DFT results

1. Zr12AlScN16 in P4/mmm: DFT (r2SCAN) transparency bandwidth above the lowest plasmon energy 0.04 eV, hyperbolic window width ΔE 0.00 eV, chroma C* 10, CIELAB lightness 42, colour coordinate a* 4, CIELAB b* -8
2. Li2Mg4Pd4GeSb3 in Cmm2: r²SCAN+rVV10 transparency bandwidth above the lowest plasmon energy 0.00 eV, hyperbolic window width ΔE 0.00 eV, chroma C* 25, CIELAB lightness 55, colour coordinate a* -12, CIELAB b* -22
3. CaTh3P4 in Pm-3m: DFT (r2SCAN) transparency bandwidth above the lowest plasmon energy 0.00 eV, hyperbolic window width ΔE 0.00 eV, chroma C* 4, CIELAB lightness 61, colour coordinate a* -3, CIELAB b* -4
4. WTa3S8 in Imm2: DFT (r2SCAN) transparency bandwidth above the lowest plasmon energy 0.69 eV, hyperbolic window width ΔE 0.30 eV, chroma C* 7, CIELAB lightness 59, colour coordinate a* -2, CIELAB b* -7
5. SnIn3O6 in Ibca: DFT (r2SCAN) transparency bandwidth above the lowest plasmon energy 2.91 eV, hyperbolic window width ΔE 0.00 eV, chroma C* 20, CIELAB lightness 16, colour coordinate a* 12, CIELAB b* -16
6. Nb4Ca3NaO12 in Pm: DFT (r2SCAN) transparency bandwidth above the lowest plasmon energy 2.59 eV, hyperbolic window width ΔE 0.00 eV, chroma C* 44, CIELAB lightness 24, colour coordinate a* 43, CIELAB b* -8
7. SbO2 in P42/mnm: DFT (r2SCAN) transparency bandwidth above the lowest plasmon energy 1.62 eV, hyperbolic window width ΔE 0.00 eV, chroma C* 23, CIELAB lightness 25, colour coordinate a* 13, CIELAB b* -18
8. Mo4C15O3N4Cl8 in Amm2: DFT (r2SCAN) transparency bandwidth above the lowest plasmon energy 0.21 eV, hyperbolic window width ΔE 1.92 eV, chroma C* 27, CIELAB lightness 53, colour coordinate a* 27, CIELAB b* -1
9. TiScN2 in R-3m: DFT (r2SCAN) transparency bandwidth above the lowest plasmon energy 0.00 eV, hyperbolic window width ΔE 0.00 eV, chroma C* 5, CIELAB lightness 51, colour coordinate a* 5, CIELAB b* 1
10. TiMg3O4 in Pm-3m: DFT (r2SCAN) transparency bandwidth above the lowest plasmon energy 4.30 eV, chroma C* 31, CIELAB lightness 45, colour coordinate a* 30, CIELAB b* -6, minimum ħω_p over polarizations 0.23 eV
11. CdB4N4 in P-6m2: DFT (r2SCAN) transparency bandwidth above the lowest plasmon energy 0.10 eV, hyperbolic window width ΔE 0.88 eV, chroma C* 16, CIELAB lightness 70, colour coordinate a* -6, CIELAB b* 15
12. tetragonal tungsten bronze Ta5Ba3O15: DFT (r2SCAN) transparency bandwidth above the lowest plasmon energy 2.68 eV, hyperbolic window width ΔE 0.32 eV, chroma C* 9, CIELAB lightness 36, colour coordinate a* -2, CIELAB b* -8
13. Mg2Ag6CaGe4O12 in C2/m: DFT (r2SCAN) transparency bandwidth above the lowest plasmon energy 1.47 eV, hyperbolic window width ΔE 1.74 eV, chroma C* 49, CIELAB lightness 47, colour coordinate a* 46, CIELAB b* 15
14. Sc7O2N5 in Immm: DFT (r2SCAN) transparency bandwidth above the lowest plasmon energy 1.12 eV, hyperbolic window width ΔE 0.00 eV, chroma C* 46, CIELAB lightness 29, colour coordinate a* 41, CIELAB b* -21
15. CaBi3O7 in Pnma: DFT (r2SCAN) transparency bandwidth above the lowest plasmon energy 0.37 eV, hyperbolic window width ΔE 0.10 eV, chroma C* 9, CIELAB lightness 46, colour coordinate a* 9, CIELAB b* -1
16. Sr4La5C18 in C2/m: DFT (r2SCAN) transparency bandwidth above the lowest plasmon energy 0.68 eV, hyperbolic window width ΔE 0.18 eV, chroma C* 45, CIELAB lightness 48, colour coordinate a* 36, CIELAB b* 26
17. Li3MgHf12N16 in C2/m: DFT (r2SCAN) transparency bandwidth above the lowest plasmon energy 0.16 eV, hyperbolic window width ΔE 0.43 eV, chroma C* 47, CIELAB lightness 53, colour coordinate a* 43, CIELAB b* 18
18. TmCuAsO in P4/nmm: DFT (r2SCAN) transparency bandwidth above the lowest plasmon energy 0.34 eV, hyperbolic window width ΔE 0.56 eV, chroma C* 11, CIELAB lightness 46, colour coordinate a* 3, CIELAB b* -11
19. SiC3 in Pnnm: r²SCAN+rVV10 transparency bandwidth above the lowest plasmon energy 0.00 eV, hyperbolic window width ΔE 1.93 eV, chroma C* 17, CIELAB lightness 65, colour coordinate a* -2, CIELAB b* 17
20. Pd4Mg4LiGeSb3 in R3m: r²SCAN+rVV10 transparency bandwidth above the lowest plasmon energy 0.24 eV, hyperbolic window width ΔE 0.00 eV, chroma C* 56, CIELAB lightness 51, colour coordinate a* 53, CIELAB b* -17
21. Y5N3F4 in R-3m: r²SCAN+D4 transparency bandwidth above the lowest plasmon energy 1.30 eV, hyperbolic window width ΔE 1.35 eV, chroma C* 55, CIELAB lightness 65, colour coordinate a* 1, CIELAB b* 55
22. half-Heusler SnCuMg: DFT (r2SCAN) transparency bandwidth above the lowest plasmon energy 0.05 eV, hyperbolic window width ΔE 0.00 eV, chroma C* 43, CIELAB lightness 55, colour coordinate a* 31, CIELAB b* -29
23. TaMg3O2N2 in P4/mmm: DFT (r2SCAN) transparency bandwidth above the lowest plasmon energy 0.89 eV, hyperbolic window width ΔE 0.20 eV, chroma C* 66, CIELAB lightness 55, colour coordinate a* 46, CIELAB b* 48
24. Ba2C6F3 in P-3m1: DFT (r2SCAN) transparency bandwidth above the lowest plasmon energy 1.18 eV, hyperbolic window width ΔE 2.01 eV, chroma C* 82, CIELAB lightness 71, colour coordinate a* 11, CIELAB b* 82